SG4 predicts that the HgCdS2(10-10) surface (No. 166) (7.1 Å thick film) has a surface energy of 0.17 J/m².
r²SCAN gives La6GeTe5 (C2/m) a density of states within about 0.4 eV of the Fermi level of 0.549 states/eV per atom.